Computed values

At the HSE06 + spin-orbit coupling level, hole transport in triclinic NbSe$_2$Br$_2$ in P-1, No. 2 shows a Seebeck coefficient at 900 K (doping 1e+18 per cm³) of 735 μV/K, a Seebeck coefficient at 900 K (doping 1e+19 per cm³) of 537 μV/K, a Seebeck coefficient at 900 K (doping 1e+20 per cm³) of 338 μV/K and a Seebeck coefficient at 900 K (doping 1e+21 per cm³) of 139 μV/K.
According to r²SCAN + spin-orbit coupling, hole transport in rhombohedral potassium magnesium carbonate in R-3m, No. 166 has a Seebeck coefficient at 900 K (doping 1e+18 per cm³) of 748 μV/K, a Seebeck coefficient at 900 K (doping 1e+19 per cm³) of 550 μV/K, a Seebeck coefficient at 900 K (doping 1e+20 per cm³) of 352 μV/K and a Seebeck coefficient at 900 K (doping 1e+21 per cm³) of 163 μV/K.
According to r²SCAN + spin-orbit coupling, conduction electrons in α-thorium tetrachloride (remark: The electrons are so heavy that they may hop rather than move in bands, which the calculation assumes) has a Seebeck coefficient at 900 K (doping 1e+18 per cm³) of -913 μV/K, a Seebeck coefficient at 900 K (doping 1e+19 per cm³) of -715 μV/K, a Seebeck coefficient at 900 K (doping 1e+20 per cm³) of -516 μV/K and a Seebeck coefficient at 900 K (doping 1e+21 per cm³) of -318 μV/K.
According to HSE06 + spin-orbit coupling, hole transport in tetragonal YBi$_2$O$_4$Br in P4/mmm, No. 123 has a Seebeck coefficient at 900 K (doping 1e+18 per cm³) of 728 μV/K, a Seebeck coefficient at 900 K (doping 1e+19 per cm³) of 530 μV/K, a Seebeck coefficient at 900 K (doping 1e+20 per cm³) of 335 μV/K and a Seebeck coefficient at 900 K (doping 1e+21 per cm³) of 159 μV/K.
According to HSE06 + spin-orbit coupling, electrons in Au3GeP7 in P21/m has a Seebeck coefficient at 900 K (doping 1e+18 per cm³) of -8 μV/K, a Seebeck coefficient at 900 K (doping 1e+19 per cm³) of -15 μV/K, a Seebeck coefficient at 900 K (doping 1e+20 per cm³) of -70 μV/K and a Seebeck coefficient at 900 K (doping 1e+21 per cm³) of -57 μV/K.
At the r²SCAN + spin-orbit coupling level, hole transport in rhombohedral BiSc$_3$(BO$_3$)$_4$ in R32, No. 155 shows a Seebeck coefficient at 900 K (doping 1e+18 per cm³) of 784 μV/K, a Seebeck coefficient at 900 K (doping 1e+19 per cm³) of 586 μV/K, a Seebeck coefficient at 900 K (doping 1e+20 per cm³) of 388 μV/K and a Seebeck coefficient at 900 K (doping 1e+21 per cm³) of 188 μV/K.
According to HSE06 + spin-orbit coupling, holes in SrCrO4 in P21/c (remark: The holes are so heavy that they may hop rather than move in bands, which the calculation assumes) has a Seebeck coefficient at 900 K (doping 1e+18 per cm³) of 836 μV/K, a Seebeck coefficient at 900 K (doping 1e+19 per cm³) of 638 μV/K, a Seebeck coefficient at 900 K (doping 1e+20 per cm³) of 440 μV/K and a Seebeck coefficient at 900 K (doping 1e+21 per cm³) of 243 μV/K.
According to r²SCAN + spin-orbit coupling, hole transport in hexagonal NaLa$_2$(CO$_3$)$_3$F in P-6m2, No. 187 has a Seebeck coefficient at 900 K (doping 1e+18 per cm³) of 705 μV/K, a Seebeck coefficient at 900 K (doping 1e+19 per cm³) of 507 μV/K, a Seebeck coefficient at 900 K (doping 1e+20 per cm³) of 308 μV/K and a Seebeck coefficient at 900 K (doping 1e+21 per cm³) of 114 μV/K.
At the r²SCAN + spin-orbit coupling level, conduction electrons in orthorhombic SrYAgTe$_2$S in Cmcm, No. 63 (remark: The undoped crystal's own electrons and holes change the coefficient by 10 μV/K or more up to 10¹⁸ per cm³ at 900 K, and the second set's often at heavier doping and lower temperature too. Those values hang on the gap, and on giving electrons and holes the same relaxation time. r2SCAN usually makes a gap too narrow. HSE06 gives these bands a gap of 1.39 eV) shows a Seebeck coefficient at 900 K (doping 1e+18 per cm³) of -568 μV/K, a Seebeck coefficient at 900 K (doping 1e+19 per cm³) of -382 μV/K, a Seebeck coefficient at 900 K (doping 1e+20 per cm³) of -198 μV/K and a Seebeck coefficient at 900 K (doping 1e+21 per cm³) of -70 μV/K.
According to HSE06, electrons in the conduction band of Ir3DyB2 in No. 191 has a Seebeck coefficient at 900 K (doping 1e+18 per cm³) of -17 μV/K, a Seebeck coefficient at 900 K (doping 1e+19 per cm³) of -17 μV/K, a Seebeck coefficient at 900 K (doping 1e+20 per cm³) of -17 μV/K and a Seebeck coefficient at 900 K (doping 1e+21 per cm³) of -17 μV/K.
According to HSE06 + spin-orbit coupling, hole transport in hexagonal boron nitride has a Seebeck coefficient at 900 K (doping 1e+18 per cm³) of 800 μV/K, a Seebeck coefficient at 900 K (doping 1e+19 per cm³) of 601 μV/K, a Seebeck coefficient at 900 K (doping 1e+20 per cm³) of 403 μV/K and a Seebeck coefficient at 900 K (doping 1e+21 per cm³) of 205 μV/K.
At the HSE06 + spin-orbit coupling level, hole transport in monoclinic C$_6$H$_{10}$CdCl$_4$N$_2$ in P2$_1$/c, No. 14 shows a Seebeck coefficient at 900 K (doping 1e+18 per cm³) of 716 μV/K, a Seebeck coefficient at 900 K (doping 1e+19 per cm³) of 518 μV/K, a Seebeck coefficient at 900 K (doping 1e+20 per cm³) of 322 μV/K and a Seebeck coefficient at 900 K (doping 1e+21 per cm³) of 141 μV/K.
According to r²SCAN + spin-orbit coupling, hole transport in orthorhombic barium indate in Ima2, No. 46 has a Seebeck coefficient at 900 K (doping 1e+18 per cm³) of 623 μV/K, a Seebeck coefficient at 900 K (doping 1e+19 per cm³) of 425 μV/K, a Seebeck coefficient at 900 K (doping 1e+20 per cm³) of 227 μV/K and a Seebeck coefficient at 900 K (doping 1e+21 per cm³) of 58 μV/K.
At the HSE06 + spin-orbit coupling level, electrons in CuTaS3 in Pnma shows a Seebeck coefficient at 900 K (doping 1e+18 per cm³) of -590 μV/K, a Seebeck coefficient at 900 K (doping 1e+19 per cm³) of -532 μV/K, a Seebeck coefficient at 900 K (doping 1e+20 per cm³) of -336 μV/K and a Seebeck coefficient at 900 K (doping 1e+21 per cm³) of -143 μV/K.
At the HSE06 level, holes in SrSm2Al2O7 in I4/mmm shows a Seebeck coefficient at 900 K (doping 1e+18 per cm³) of 810 μV/K, a Seebeck coefficient at 900 K (doping 1e+19 per cm³) of 612 μV/K, a Seebeck coefficient at 900 K (doping 1e+20 per cm³) of 415 μV/K and a Seebeck coefficient at 900 K (doping 1e+21 per cm³) of 232 μV/K.
According to r²SCAN + spin-orbit coupling, hole transport in rhombohedral Ag$_3$Sc$_3$ZrS$_8$ in R-3m, No. 166 has a Seebeck coefficient at 900 K (doping 1e+18 per cm³) of 744 μV/K, a Seebeck coefficient at 900 K (doping 1e+19 per cm³) of 549 μV/K, a Seebeck coefficient at 900 K (doping 1e+20 per cm³) of 351 μV/K and a Seebeck coefficient at 900 K (doping 1e+21 per cm³) of 156 μV/K.